Simulation summary

| Compound | Symmetry | System | Theory | Remark | Result |
|---|---|---|---|---|---|
| LaCoIrGe₂(100) surface | I4̄m2 | 8.2 Å thick layer | LDA | - | density of states within about 0.2 eV of the Fermi energy 0.637 states/eV per atom |
| Cd₂Sn₂SeS₂Te | P4mm | - | HSE06 | - | calculated E_gap 0.00 eV |
| MgScCo₄B₄ | P4/mmm | neutral B-on-Co antisite defect (B_Co), 40-atom supercell, elemental reference states | HSE06 | doubtful: it includes the strain energy of another functional's geometry | defect formation energy 1.33 eV |
| InGa₂Al₃As₆ | Pmm2 | neutral As vacancy (V_As) (next to 2 Ga and 2 In), periodic cell with 24 atoms | r2SCAN | - | calculated max. energy gap near EF 0.674 eV; calculated HOMO-LUMO gap 0.000 eV |
| CoTeBr | Pmmn | - | HSE06 | - | total magnetic moment per atom 0.12 μB/atom |
| Ce₂U₂B₃C₅ | Pmm2 | - | HSE06 | doubtful: it includes the strain energy of another functional's geometry | ΔEf -0.47 eV atom⁻¹ |
| ZrMoWO₈ | Cm | - | PBEsol | - | density ρ 4.528 g/cm^3; lattice parameter a 9.715 Å; b lattice parameter 6.018 Å; lattice parameter β (conventional cell) 99.25 deg; Mo–neighbour distance averaged over the 4 closest atoms 1.779 Å |
| MgCdZnSe₃ | Imm2 | - | PBEsol | - | ΔEf -0.80 eV atom⁻¹ |
| Zr₃AlC₂ MAX phase | - | Ta dopant on a Zr site (Ta_Zr) (3-fold site), 1 in every 24 substituted | r2SCAN | - | energy of substitution 0.18 eV |
| Fe₂Pt₂Ni₃ | I4/mmm | - | PBEsol+DMFT | - | maximum dynamically screened moment of a d shell in the paramagnetic state 2.143 Bohr magnetons; largest instantaneous d-shell moment m_inst 2.584 Bohr magnetons |
| PtSTe | Pm | Cl substituting for S (site 3 of 4), 1 in 16 | HSE06+D3(BJ) | doubtful: it relaxed to a cell whose proportions differ from the given one's by over 8% | energy of substitution 0.46 eV |
| Hf6TiN7 | R-3 | neutral Ti-on-Hf antisite, 28-atom cell | r2SCAN | - | density of states within about 0.4 eV of the Fermi energy 0.348 states/eV per atom |
| Sc₄ZnS₂ | Cmcm | neutral Zn vacancy (V_Zn), 28-atom supercell, elemental reference states | PET-OMat-S (machine-learned potential) | - | defect formation energy 1.61 eV |
| InSn | Pmmn | (001) surface, 6.7 Å film | r2SCAN | - | density of states within about 0.2 eV of the Fermi energy 0.360 states/eV per atom |
| Ta₅W₃ | R32 | - | WC | doubtful: it includes the strain energy of another functional's geometry | ΔH_mix from the Pm3̄n end members W and Ta 11.46 meV/atom |
| Mg4CuPt23Ga4 | I4/mmm | - | r2SCAN | - | lattice parameter a 7.847 Å; cell parameter along the c axis 15.55 Å |